Computed values

Fe<sub>9</sub>SnSi<sub>2</sub> [Immm]
functional: GGA-PBEsol
ΔE<sub>mix</sub> vs. Fm-3m Fe<sub>3</sub>Sn and Fm-3m Fe<sub>3</sub>Si: 26.81 meV atom⁻¹
VRH Poisson's ratio: 0.329
polycrystalline P-wave velocity: 6.327 km s⁻¹
v<sub>t</sub> (polycrystal): 3.191 km s⁻¹
θ<sub>D</sub> from elastic constants: 474.4 K